Calculations on ordered Hf0.5Ti0.5Mo7 (Cmmm, #65) with r2SCAN meta-GGA yield a real part of the dielectric function at 633 nm of -2.9 and an absorptive part ε_2 of the complex permittivity for 633 nm light of 30.
With r2SCAN+rVV10, we obtain for Tl3CeNp3S8 (R-3m) a modulus of the Ce atomic spin moment with SO coupling of 0.84 μB, a modulus of the Np atomic spin moment with SO coupling of 3.29 μB and a total spin moment (SOC included) of 11.57 μB per formula unit.
With r2SCAN meta-GGA, we obtain for RuIrGa2 (P4/mmm) a CIE L* of 69, an a* of -2, a b* value of -4 and a metric chroma C*_ab of 5.
With r2SCAN meta-GGA, we obtain for Sn2Ga3NiLa3 (P-62m, #189) a ρλ along the worst axis of 22.8 ×10⁻¹⁶ Ω m².
With r2SCAN meta-GGA, we obtain for Cu4SrSi (Cmmm, #65) a CIE L* of 80, an a* of 2, a b* value of 11 and a metric chroma C*_ab of 11.
Calculations on Ga9Ir2Sc3 (Immm, #71) with r2SCAN meta-GGA yield a real part of the dielectric function at 633 nm of 9.6 and an absorptive part ε_2 of the complex permittivity for 633 nm light of 26.
Calculations on C4H4Cl6Ga2N2 (P21/c, #14) with r2SCAN+rVV10 yield a C–H nearest-neighbor distance of 1.08 Å, a C–N nearest-neighbor distance of 1.34 Å, a Ga–N nearest-neighbor distance of 2.04 Å and a Ga–Cl nearest-neighbor distance of 2.14 Å.
With r2SCAN+rVV10, we obtain for La6Bi2Sb3Se (C2/m) a Bader partial charge averaged over La sites of 1.58 e, a Bader partial charge averaged over Bi sites of -1.56 e, a Bader partial charge averaged over Sb sites of -1.65 e and a Bader partial charge averaged over Se sites of -1.43 e.
With r2SCAN meta-GGA, we obtain for Ni4Mg9Sc11 (Cmmm, #65) a nickel electric field gradient (V_zz) of 4.92 ×10²¹ V/m², a Ni quadrupolar asymmetry parameter η_Q of 0.88, a magnitude of the Ni quadrupole coupling constant of 19.3 MHz and a frequency of the uppermost Ni NQR line of 10.8 MHz.
With r2SCAN meta-GGA, we obtain for Al2Ba (P6/mmm, #191) a magnitude of the Al quadrupole coupling constant of 6.58 MHz and a frequency of the uppermost Al NQR line of 1.97 MHz.
Calculations on WCuO3F2 (P21/m, #11) with r2SCAN meta-GGA yield an elastic constant C46 of -11.8 GPa.
Calculations on Mg2B24C (P-4n2) with r2SCAN meta-GGA yield a modulus of rigidity (G) of 208 GPa, an E-modulus of 472 GPa, a transverse contraction ratio of 0.13, a density of 2.62 g/cc, a B of 215 GPa and a universal anisotropy index A^U of 0.03.
With HSE06 hybrid DFT, we obtain for Tb2Te3 (Fddd) (remark: 4f levels left out) a theoretical band gap of 1.1 eV.
Calculations on Al4RhLaGe2 (P4/mmm, #123) with r2SCAN meta-GGA yield a Bader partial charge averaged over La sites of 1.44 e, a Bader partial charge averaged over Rh sites of -4.46 e, a Bader partial charge averaged over Al sites of 1.69 e and a Bader partial charge averaged over Ge sites of -1.86 e.
Calculations on IrAsTe (P21/c, #14) with r2SCAN meta-GGA yield a formation enthalpy of -0.5 eV/atom.
Calculations on Y2CoAs (Amm2) with r2SCAN meta-GGA yield a Bader partial charge averaged over Y sites of 1.56 e, a Bader partial charge averaged over Co sites of -1.36 e and a Bader partial charge averaged over As sites of -1.77 e.